DFT results

[HSE06-D3(BJ)//r2SCAN+rVV10] (111)-oriented germanium in which every top surface atom carries one H atom, etch step (*Ge)SiF3 + HCl(g) → *GeH + SiClF3(g) (HCl breaking the last Si-Ge back bond), computational cell spanning 1.25 nm² in the surface plane (remark: its k-points omit Γ, so the gap may be too wide): vacuum-referenced energy of the slab's lowest unoccupied state after reaction and desorption of any volatile product = -3.05 eV
[HSE06-D3(BJ)//r2SCAN+rVV10] α-cristobalite SiO2(101) with 4.9 single silanols per nm², reaction O-SiH3* + MeOH → O-SiH2(OMe)* + H2 (co-reactant's ligand exchange; following O-H* + SiH3(NiPr2) → O-SiH3* + HNiPr2; the grafted Si is bonded to one O of the surface), 1.63 nm² cell: vacuum-referenced LUMO level of the slab after the step and desorption of any gaseous product = -1.07 eV
[HSE06-D3(BJ)//r2SCAN+rVV10] (0001) surface of β-Si3N4 covered with NH2 (6.0 nm⁻²) and NH (6.0 nm⁻²), reaction N-Zr(C5H5)(NMe2)2* + NH3 + NH3 → N-Zr(C5H5)(NH2)(NMe2)* + HNMe2 + NH3 (co-reactant's ligand exchange; following N-H* + ZrCp(NMe2)3 → N-Zr(C5H5)(NMe2)2* + HNMe2; the grafted Zr is bonded to one NH of the surface), calculated in a cell of 1.50 square nanometers: vacuum-referenced LUMO level of the slab after the step and desorption of any gaseous product = -0.83 eV
[r2SCAN+rVV10] hydrogen-terminated Si(001)-2×1 surface, reaction CH3(g) + H* → CH4(g) (abstraction by a radical) at a surface Ge atom next to Si, calculated in a cell of 2.36 square nanometers (remark: its k-points omit Γ, so the gap may be too wide): vacuum-referenced LUMO level of the slab after the step and desorption of any gaseous product = -4.07 eV